Compound; Symmetry; Case; Theory; Remark; Result
4H-silicon carbide; -; substitutional As impurity at the Si site next to a Si monovacancy (As_Si–V_Si), 4H polytype, charge -1, spin 1, on the quasi-cubic site of Si and the quasi-cubic site of Si, about C1 symmetry, nucleus: C with 3 Si at 1.80 to 1.81 Å, 3.34 Å from the atom with the most spin; r²SCAN on HSE06 geometries; in a test radical the isotropic part was over 25% off the all-electron value; "A_iso(¹³C) 43.6 MHz; dipolar part of the ¹³C hyperfine interaction, (A∥ − A_iso)/2 9.93 MHz"
silicon; -; C at an interstitial site next to C at an interstitial site (Cᵢ–Cᵢ), charge -1, spin 1/2, about Cs symmetry, nucleus: C with 3 Si at 1.79 to 1.86 Å, part of the defect and with the most spin; HSE06; -; "A_iso(¹³C) 53.2 MHz; dipolar part of the ¹³C hyperfine interaction, (A∥ − A_iso)/2 50.7 MHz; site spin magnetisation (Voronoi-cell integration) 0.593 electrons; atomic s spin population ρ_s (PAW sphere) 0.017 electrons; atomic p spin population ρ_p (PAW sphere) 0.289 electrons"
cubic diamond (carbon); -; substitutional Mg atom (Mg_C), charge -1, spin 1/2, about C3v symmetry, nucleus: C with 3 C at 1.48 to 1.49 Å and 1 Mg at 1.83 Å, 3.03 Å from the atom with the most spin, mean of 3 alike; PBEsol on HSE06 geometries; not a gapped ground state in this method; "A_iso(¹³C) 10.7 MHz; dipolar part of the ¹³C hyperfine interaction, (A∥ − A_iso)/2 11.1 MHz; site spin magnetisation (Voronoi-cell integration) 0.092 electrons"
magnesia; -; substitutional C impurity at the O site (C_O), charge +2, spin 1, about C2v symmetry, nucleus: C with 1 O at 1.39 Å and 4 Mg at 2.10 to 2.30 Å, part of the defect and with the most spin; HSE06; this charge is never the stable one; "A_iso(¹³C) 50.2 MHz; dipolar part of the ¹³C hyperfine interaction, (A∥ − A_iso)/2 -36.3 MHz; site spin magnetisation (Voronoi-cell integration) 1.326 electrons; atomic s spin population ρ_s (PAW sphere) 0.039 electrons; atomic p spin population ρ_p (PAW sphere) 0.723 electrons"
sapphire (aluminum oxide); -; substitutional C impurity at the Al site next to a substitutional N impurity at the O site (C_Al–N_O), charge +1, spin 1/2, about C1 symmetry, nucleus: C with 2 O at 1.31 Å and 1 N at 1.33 Å, part of the defect, 1.33 Å from the atom with the most spin; PBEsol on HSE06 geometries; this charge is never the stable one; "A_iso(¹³C) -18.5 MHz; dipolar part of the ¹³C hyperfine interaction, (A∥ − A_iso)/2 1.57 MHz; site spin magnetisation (Voronoi-cell integration) 0.012 electrons"
hexagonal lanthana; P3̄m1, #164; substitutional C impurity at the La site (C_La), charge +3, spin 1, about C1 symmetry, nucleus: C with 3 O at 1.28 to 1.31 Å and 2 La at 3.10 to 3.21 Å, part of the defect, 3.82 Å from the atom with the most spin; PBEsol on HSE06 geometries; "a lower, rearranged state exists; not fully relaxed"; "A_iso(¹³C) -2.36 MHz; dipolar part of the ¹³C hyperfine interaction, (A∥ − A_iso)/2 0.41 MHz; site spin magnetisation (Voronoi-cell integration) -0.001 electrons"
α-quartz silicon dioxide; -; substitutional C impurity at the Si site (C_Si), charge +1, spin 1/2, about C1 symmetry, nucleus: C with 3 O at 1.27 to 1.28 Å, part of the defect, 2.48 Å from the atom with the most spin; r²SCAN on HSE06 geometries; in a test radical the isotropic part was over 25% off the all-electron value; "A_iso(¹³C) 0.08 MHz; dipolar part of the ¹³C hyperfine interaction, (A∥ − A_iso)/2 1.04 MHz"
baddeleyite (zirconium dioxide); -; substitutional C impurity at the O site (C_O), charge +2, spin 1, on the O site with 3 Zr at a mean 2.09 Å, about C1 symmetry, nucleus: C with 1 O at 1.32 Å and 3 Zr at 2.37 to 2.44 Å, part of the defect and with the most spin; DD-PBE0 on HSE06 geometries; "this charge is never the stable one; the ground state is unsure"; "A_iso(¹³C) 63.2 MHz; dipolar part of the ¹³C hyperfine interaction, (A∥ − A_iso)/2 -30.7 MHz; site spin magnetisation (Voronoi-cell integration) 1.193 electrons"